Calculated properties

| Compound | Symmetry | Case | Functional | Remark | Result |
|---|---|---|---|---|---|
| brannerite-type CdV2O6 | C2/m | Si on V's site, in the growth that favours it most | r2SCAN with HSE06 band edges | - | E_f(q = +2, EF = E_VBM) 0.42 eV; E_f(q = 0, EF = E_VBM) 2.68 eV; E_f(q = -1, EF = E_VBM) 3.98 eV |
| C6H5Cu2N5 | P21/c | vacancy on the hydrogen sublattice, 4e (0.15, 0.18, 0.44), μi from equilibrium with the host's decomposition phases | r2SCAN+rVV10 with HSE06 band edges | - | E_f(q = +1, EF = E_VBM) 0.22 eV; E_f(q = -1, EF = E_VBM) 3.01 eV |
| YOF (yttrium oxide fluoride) | P21/c | yttrium self-interstitial, under the most favorable growth conditions for the defect | r2SCAN with HSE06 band edges | further charges may be stable | E_f(q = +1, EF = E_VBM) 0.08 eV |
| Ge2ON2 | Cmc21 | carbon substitutional on oxygen, atomic chemical potentials pinned by the products of host decomposition | r2SCAN with HSE06 band edges | - | E_f(q = +3, EF = E_VBM) 0.36 eV |